Simulation summary

We ran r²SCAN molecular dynamics on one impact of a neutral 15 eV He atom on clean W(100) (incident along the normal, on a line that passes 1.45 Å from W at the top and 1.35 Å from W 1.5 Å below the top, slab at 0 K, depths below the host's highest atom, negative above it) (remark: one trajectory, not a mean) and found that its kinetic energy of the slab (at 16.2 fs) is 0.08 eV, its kinetic energy of the slab (at 19.6 fs) is 0.19 eV, its kinetic energy of the slab (at 27.5 fs) is 0.68 eV, its kinetic energy of the slab (at 45.3 fs) is 2.35 eV, its kinetic energy of the slab (at 85.5 fs) is 2.63 eV and its kinetic energy of the slab (at 164.5 fs) is 2.66 eV.
We ran r²SCAN molecular dynamics on one impact of a neutral 15 eV Ar atom on clean Mo(110) (incident along the normal, aimed at a point 0.1 Å from the middle of the widest gap between the top atoms, on a line that passes 1.56 Å from Mo at the top and 1.72 Å from Mo at the top, slab at 0 K, depths below the host's highest atom, negative above it) (remark: one trajectory, not a mean) and found that its kinetic energy of the slab (at 187.1 fs) is 4.61 eV.
When one impact of a neutral 6.8 eV Xe atom on clean Pt(111) (incident at 30° from the normal, on a line that passes 1.53 Å from Pt at the top and 1.72 Å from Pt at the top, slab at 0 K, depths below the host's highest atom, negative above it) is calculated with r²SCAN molecular dynamics (remark: one trajectory, not a mean), the kinetic energy of the slab (at 380.6 fs) is 1.98 eV.
We ran r²SCAN molecular dynamics on one impact of a neutral 25 eV Ar atom on clean Si(100)-p(2×2) (buckled dimers) + 13.5 F/nm² (incident along the normal, aimed at a point 0.1 Å from the middle of the widest gap between the top atoms, on a line that passes 1.44 Å from F 0.5 Å below the top and 0.89 Å from Si 3.5 Å below the top, slab at 0 K, depths below the host's highest atom, negative above it) (remark: one trajectory, not a mean) and found that its kinetic energy of the slab (at 38.7 fs) is 3.82 eV, its kinetic energy of the slab (at 46.1 fs) is 3.69 eV, its kinetic energy of the slab (at 55.5 fs) is 5.79 eV, its kinetic energy of the slab (at 181.6 fs) is 4.34 eV, its kinetic energy of the slab (at 358.5 fs) is 4.03 eV and its kinetic energy of the slab (at 469.5 fs) is 4.82 eV.
We ran r²SCAN molecular dynamics on one impact of a neutral 25 eV Ar atom on m-HfO2(-111) fluorinated to 18.3 F atoms/nm² (incident along the normal, aimed at a point 0.1 Å from the highest atom, which is F, on a line that passes 0.08 Å from F 1.8 Å above the top and 0.69 Å from Hf at the top, slab at 0 K, depths below the host's highest atom, negative above it) (remark: the total energy wasn't well conserved; one trajectory, not a mean) and found that its kinetic energy of the slab (at 1.2 fs) is 0.00 eV, its kinetic energy of the slab (at 7.1 fs) is 0.00 eV, its kinetic energy of the slab (at 13.1 fs) is 0.08 eV, its kinetic energy of the slab (at 19.9 fs) is 3.75 eV, its kinetic energy of the slab (at 21.6 fs) is 5.63 eV and its kinetic energy of the slab (at 55.3 fs) is 16.52 eV.
When one impact of a neutral 36 eV Ar atom on (0001) facet of a graphite crystal (incident along the normal, aimed at a point 0.1 Å from the middle of the widest gap between the top atoms, on a line that passes 1.32 Å from C at the top and 1.36 Å from C at the top, slab at 0 K, depths below the host's highest atom, negative above it) is calculated with r²SCAN molecular dynamics (remark: one trajectory, not a mean), the kinetic energy of the slab (at 59.1 fs) is 19.12 eV, the kinetic energy of the slab (at 76.5 fs) is 16.92 eV, the kinetic energy of the slab (at 92.1 fs) is 11.39 eV, the kinetic energy of the slab (at 107.7 fs) is 13.63 eV, the kinetic energy of the slab (at 148.7 fs) is 14.58 eV and the kinetic energy of the slab (at 189.8 fs) is 11.14 eV.
When one impact of a neutral 50 eV Ar atom on bare Si0.5Ge0.5(100)-p(2×2) with asymmetric dimers (incident at 75° from the normal, on a line that passes 1.98 Å from Ge at the top and 1.95 Å from Si 0.9 Å below the top, slab at 0 K, depths below the host's highest atom, negative above it) is calculated with r²SCAN molecular dynamics (remark: one trajectory, not a mean), the kinetic energy of the slab (at 156.2 fs) is 0.51 eV.
We ran r²SCAN molecular dynamics on one impact of a neutral 35 eV Ar atom on monolayer of MoS2 (incident along the normal, aimed at a point 0.1 Å from the middle of the widest gap between the top atoms, on a line that passes 1.73 Å from S at the top and 1.87 Å from S at the top, slab at 0 K, depths below the host's highest atom, negative above it) (remark: one trajectory, not a mean) and found that its kinetic energy of the slab (at 345 fs) is 13.21 eV.